Calculated properties

Within HSE06, Au6 Ti1 Y2 (space group P6/mmm) is found to have a total magnetic moment per atom of 0.19 μB/atom. Within PET-OMat-S (machine-learned potential), As6 Ga4 In3 N1 (space group R3m) (remark: without LO-TO splitting) is found to have a top zone-centre optical mode of 488 1/cm. Au4 Ca1 Pt2 (space group I4/mmm) ([110] axis strained uniaxially by +1.2%) was studied in PBEsol, where its mean atomic volume equals 18.2 Å³ per atom. Within PBEsol, Co3 Ni7 Pd1 Pt1 (space group Pmmm) is found to have a total magnetic moment per atom of 0.85 μB/atom. Cd1 Mg4 S6 Zn1 (space group P2/m) was studied in SCAN, where its electron effective mass m* equals 0.32 m₀. Li3 Mg1 O1 (space group Pm-3m) was studied in r2SCAN, where its formation energy from the elements equals -0.79 eV per atom. Within r2SCAN, Cu1 In1 Se3 Sn1 Te1 (space group P1) (+2.4% [010] uniaxial strain, lateral dimensions fixed) is found to have an energy difference ΔE with respect to the unstrained lattice of 2.147 meV per atom and a uniaxial stress (tension positive) of 1.098 GPa. ordered W0.5Mo0.5S2 (space group P-6m2) was studied in rev-vdW-DF2, where its mean atomic volume equals 17.9 Å³ per atom.